Simulation summary

| compound | space group | system | method | remark | result |
|---|---|---|---|---|---|
| W2B | I4/mcm | Ni substituting for W, 1 in 16 | HSE06 | - | electronic DOS in a window of about ±0.4 eV centered on the Fermi energy 0.350 states/eV per atom |
| BiTeCl (bismuth tellurochloride) | P63mc | ultrathin sheet, 1 layer | r2SCAN+D3(BJ) | doubtful | electron affinity χ 3.99 eV |
| ZnCuNiY | R3m | - | PET-OMat-S (machine-learned potential) | - | lowest Γ-point phonon frequency excluding acoustic modes (imaginary reported as negative) 93.39 cm^-1 |
| W11NbTa4 | P-4m2 | - | r2SCAN | - | lattice constant a 4.528 Å; c-axis length 12.81 Å |